Simulation summary

ordered Ge0.5SiSn0.5C [No. 8], (010) facet, 3.4 Å film by r2SCAN meta-GGA => ionization energy 5.18 eV
MgZnNF [No. 187], (11-20) facet, 7.0 Å film by GGA-PBEsol => ionization energy 4.59 eV
gamma-InSe [No. 160], nanosheet, 1 layer by DFT-LDA => ionization energy 6.11 eV
1T-HfS2 [No. 164], nanosheet, 3 layers by DFT-LDA => ionization energy 6.46 eV
In2SbBi, (11-20) thin film, about 7 Å thick ({110} on the underlying cubic axes) by HSE06 hybrid DFT => ionization energy 4.67 eV
AgCuO [No. 95], (100) facet, 13.2 Å film by HSEsol => ionization energy 6.29 eV
NaCrSe2, (11-20) thin film, about 8 Å thick (on the ordered crystal's own axes), with Ag for the outermost Na by HSE06 hybrid DFT => ionization energy 5.70 eV
Si2CGe [No. 8], (010) facet, 8.5 Å film by DFT-LDA => ionization energy 5.12 eV
cinnabar-type HgSe [P3121], (10-10) surface, 13.5 Å film by GGA-PBEsol => ionization energy 5.63 eV; vs experimental value: HgSe (F-43m): ionisation energy = 5.8 eV (photoelectric threshold)
ordered Ga0.5Al0.5P [No. 26], (110) facet, 10.0 Å film by HSE06@PBE => ionization energy 5.93 eV
zinc-blende CdS [No. 216], (110) facet, 6.2 Å film by HSE06@PBE => ionization energy 6.51 eV; vs experimental value: CdS (phase not stated): ionisation energy = 6.7 eV (single crystal, (110) face, 1x1 surface)
scotlandite (PbSO3), (010) facet, 8.0 Å film by MS2 => ionization energy 6.13 eV
Bi2O2Se [I4/mmm], (101) surface, 11.1 Å film by HSE06@PBE => ionization energy 5.10 eV; vs experimental value: Bi2O2Se (I4/mmm): ionisation energy = 5.1 eV (n-type, valence band level)
BiTeI [No. 156], nanosheet, 2 layers by DFT-LDA (remark: doubtful) => ionization energy 5.94 eV
GaS, nanosheet by DFT-LDA => ionization energy 6.30 eV
ordered MgS0.5Se0.5 [No. 156], (11-20) facet, 6.2 Å film by r2SCAN+D3(BJ) => ionization energy 6.38 eV
ordered SnS1.5Se0.5 [No. 8], nanosheet, 2 layers by r2SCAN+D3(BJ) (remark: doubtful) => ionization energy 6.45 eV
GeSb2Se2Te2, nanosheet by GGA-PBEsol (remark: doubtful) => ionization energy 5.64 eV
MgZr2O5 [Cmcm], (001) surface, 5.2 Å film by GGA-PBE => ionization energy 5.47 eV
LiAsSe2 [No. 12], (110) facet, 5.4 Å film by GGA-PBE => ionization energy 5.12 eV
ordered Hf0.5Zr0.5O2, (010) thin film, about 7 Å thick ({100} on the underlying tetragonal axes) by revTPSS => ionization energy 5.78 eV
vacancy-ordered double perovskite Rb2SnBr6, (111) facet, 6.1 Å film by r2SCAN meta-GGA => ionization energy 6.69 eV
InBiGaAlSb4 [No. 82], (100) facet, 9.6 Å film by GGA-PBEsol (remark: doubtful: the cell's symmetry or starting geometry may have kept it from a lower structure) => ionization energy 4.51 eV
Na3ScCl6 [P21/c], (010) surface, 7.2 Å film by GGA-PBE => ionization energy 7.03 eV